{"formula": "amorphous InGaZnO4 with a low mass density of 5.24 g cm⁻³", "case": "O atom (bonded to 1 In and 2 Ga; 3.33 Å from the defect) at interstitial H (charge +1; as a hydroxyl; nearest metals Ga at 2.5 Å, Zn at 2.5 Å, Zn at 2.9 Å, In at 3.1 Å and In at 3.4 Å)", "xc": "LAK on r2SCAN geometries", "remark": "such values missed their lab check; a learned potential made the glass", "quadrupole coupling C_Q of ¹⁷O [MHz]": 4.53}